Calculated properties

## amorphous WO<sub>3</sub> with an OH density of 4.1 nm⁻², as a model of native W oxide, reaction O-H* + MoO2Cl2 → O-MoOCl2(OH)*, 1.46 nm² surface unit cell, gas-phase pressure of 10 Pa
transition-state theory on optB88-vdW//r2SCAN+rVV10 results
remark: r2SCAN+rVV10 missed its lab check on sticking probabilities; one patch of a glass that a learned potential made; the product can fall back, so it assumes a further step that takes 1 s; with estimated vibrations
lg(r<sub>net</sub> / s⁻¹) per site, competing pathways excluded, T = 150 °C: -4.0
lg(r<sub>net</sub> / s⁻¹) per site, competing pathways excluded, T = 250 °C: -5.9
lg(r<sub>net</sub> / s⁻¹) per site, competing pathways excluded, T = 350 °C: -7.2
lg(r<sub>net</sub> / s⁻¹) per site, competing pathways excluded, T = 450 °C: -8.1

## amorphous In-Ga oxide (In:Ga = 1:1), Ga atom (bonded to 4 O at 1.81 to 1.91 Å), defect-free, quenched sample 2
r2SCAN meta-GGA results
remark: such values missed their lab check; a learned potential made the glass
⁷¹Ga C_Q: -19.5 MHz
quadrupolar asymmetry parameter η<sub>Q</sub>: 0.80

## c-boron arsenide, nitrogen replacing arsenic, charge q = 0, n<sub>def</sub> = 1×10²⁰ cm⁻³
r2SCAN + T-matrix and Boltzmann transport results
remark: this method missed its lab check
mean inverse phonon lifetime at 1.5 THz from the defect mass difference alone: 0.14 ns⁻¹
mean inverse phonon lifetime at 2 THz from the defect mass difference alone: 0.42 ns⁻¹
mean inverse phonon lifetime at 3 THz from the defect mass difference alone: 2.0 ns⁻¹
mean inverse phonon lifetime at 4 THz from the defect mass difference alone: 6.7 ns⁻¹
mean inverse phonon lifetime at 6 THz from the defect mass difference alone: 38 ns⁻¹
mean inverse phonon lifetime at 8 THz from the defect mass difference alone: 61 ns⁻¹

## acid hydrolysis of the Si–N bond in the silicon nitride cluster model Si(OH)<sub>3</sub>-NH<sub>2</sub> by H<sub>3</sub>O⁺ in aqueous solution, 4 additional explicit H₂O, etchant at 1 mol L⁻¹, associative reaction path
ωB97M-V/C-PCM//B3LYP-D4 results
remark: this method missed its lab check
Gibbs free energy of association of the separated reactants into the reactant complex at 25 °C: -22.8 kJ/mol
Gibbs free energy of the first transition state (Si-O bond formation) relative to the separated reactants at 25 °C: -15.1 kJ/mol
relative free energy ΔG of the adduct IM1 at 25 °C (separated reactants taken as zero): -27.2 kJ/mol
G(INT2, adduct) − G(separated reactants) at 25 °C: -7.9 kJ/mol
ΔG(TS3, Si–N cleavage) vs. separated reactants at 25 °C: 0.6 kJ/mol
Gibbs free energy of the product complex relative to the separated reactants at 25 °C: -88.7 kJ/mol

## bare Pt(111), surface Pt atom (bonded to 9 Pt, and to C of the adsorbate; 0.1 Å above the adsorbate-free surface's top heavy atom; one of 3 alike) beside the adsorbed product of the step Ru(dmbd)(CO)3 → Ru(dmbd)(CO)2* + CO* (dmbd = 2,3-dimethylbutadiene), coverage 0.94 per nm²
RPBE ΔSCF on r2SCAN+rVV10 geometries results
remark: its lab check passed, but had no case like this; the program warned about the relaxation's electronic state; the product may have lower forms
Pt 4f7/2 XPS peak position on a Fermi-referenced binding-energy scale calibrated with one measured line: 71.18 eV
Pt 4f7/2 chemical shift referenced to the substrate's own Pt 4f7/2 line: 0.12 eV

## aqueous-phase hydrolysis of the Si-N linkage by H<sub>3</sub>O⁺ in the Si(NH<sub>2</sub>)<sub>3</sub>-N(CH<sub>3</sub>)SiH<sub>3</sub> cluster representing SiCN, etchant conc. 1 M, 3 added explicit waters, 2nd alternate to the lowest path located, associative type
ωB97M-V/SMD//B3LYP-D4 results
remark: this method missed its lab check; ωB97M-V's Si-N barriers are far below those from measured etch rates
free energy of activation ΔG<sub>act</sub> (25 °C, max. rise from reactants or any prior minimum): 72.5 kJ/mol

## gaseous C2H4⁺, doublet, cation of: ethylene
ωB97X-D3(BJ) results
zero-point vibrational energy: 1.337 eV
lowest vibrational frequency in the harmonic approximation: 548 cm⁻¹
highest normal-mode frequency (harmonic): 3242 cm⁻¹

## chlorinated α-Al<sub>2</sub>O<sub>3</sub>(0001) surface with 5.1 terminal Cl/nm² and 5.1 bridging OH/nm², etch step *AlCl + *O + HF(g) + H2O(g) → *AlCl-F + *O-H + H2O(g) (HF splitting its H-F bond over AlCl and O, with H2O as the proton's relay), supercell cross-section 1.37 nm²
HSE06-D3(BJ)//r2SCAN+rVV10 results
remark: not checked against measurements; a barrierless path may exist; a higher saddle may lie on the way; the saddle covers only a later part of the step
forward barrier from the starting geometry of the path: 0.67 eV
barrier height relative to the separated reactants: -0.86 eV
effective barrier (largest energy rise from an earlier to a later state along the pathway, including desorption): 1.09 eV

## TaH3(cyclo[CCHCHCHCH])Cp adsorbed on Si-terminated TaSi2(10-12)
rev-vdW-DF2 results
longest tantalum-carbon bond length in the adsorbate: 2.42 angstrom
longest carbon-carbon bond length in the adsorbate: 1.53 angstrom
longest tantalum-hydrogen bond length in the adsorbate: 1.95 angstrom

## methylated amorphous SiO<sub>2</sub> with 2.8 Si-CH<sub>3</sub>/nm² and 1.4 OH/nm² (model of SiOCH), bis(cyclopentadienyl)ruthenium adsorbed on a full inhibitor layer of acetic acid (bound by AcOH + OH* → C2H3O2* + H2O; 0.7 per nm²), simulation cell cross-section 1.45 nm²
ωB97M-V//r2SCAN+rVV10 results
remark: not checked against measurements; one patch of a glass that a learned potential made; the slab may have a lower form
molecular adsorption energy (negative if bound): -0.63 eV

## cubic indium oxide, arsenic at an interstitial site, 1E20 defects/cc, defect charge +3, free-carrier scattering off
PBEsol (partly with r2SCAN force constants) + T-matrix and Boltzmann transport results
remark: the same calculation in r2SCAN missed its lab check on dopants that give free carriers; the defect's scattering is probably a little low; rough, as an atom is too loosely held to be harmonic
average phonon-defect relaxation rate 1/τ at 0.5 THz, force-constant change only: 10 ns⁻¹
average phonon-defect relaxation rate 1/τ at 1 THz, force-constant change only: 400 ns⁻¹
average phonon-defect relaxation rate 1/τ at 1.5 THz, force-constant change only: 89 ns⁻¹
average phonon-defect relaxation rate 1/τ at 2 THz, force-constant change only: 120 ns⁻¹
average phonon-defect relaxation rate 1/τ at 3 THz, force-constant change only: 140 ns⁻¹
average phonon-defect relaxation rate 1/τ at 4 THz, force-constant change only: 130 ns⁻¹

## OH-terminated amorphous HfO<sub>2</sub> (6.7 OH nm⁻²), O atom (bonded to C, and to Hf of the surface) of intact adsorbed tBuCOOH, surface coverage 0.84 nm⁻²
r2SCAN on r2SCAN+rVV10 geometries results
remark: one small patch, and a learned potential made the glass; at best metastable, as a reacted form is lower
ground-state QTAIM charge of O: -1.26 e
Bader charge on O in the core-hole state, including the charge of the hole: -0.73 e
gain in QTAIM electron population of the adsorbate due to the core hole (exaggerates the charge transfer): 0.14